formula; symmetry; case; method; remark; result
ordered Mg0.25Cd0.25Zn0.5Se; I-42m; Tm atom occupying a Cd lattice site (Tm_{Cd}); r²SCAN+rVV10 with HSE06 band edges; 4f levels left out; "transition level above valence band (+1/0) 2.40 eV; transition level below conduction band (+1/0) 0.03 eV"
CuAuSn; I4/mmm; neutral Cu-site vacancy (V_{Cu}), μ_Cu at the Cu-rich limit; r2SCAN meta-GGA; -; defect formation energy 0.02 eV
SmAg2Si2; I4/mmm; (001)-oriented surface, top layer a half layer of Ag, then Si; r2SCAN meta-GGA; -; tensile surface stress averaged over directions -0.1 N/m
ordered Mg0.25Cd0.5Zn0.25O; Imma; O-site vacancy (V_{O}), 8i site, fractional coordinates 0.23, 0.25, 0.49, growth regime where this defect forms most readily; r²SCAN with HSE06 band edges; further charges may be stable; "formation energy with Fermi level at valence band top (charge +2) -2.39 eV; formation energy with Fermi level at valence band top (charge +1) -0.66 eV; formation energy with Fermi level at valence band top (charge 0) 1.18 eV"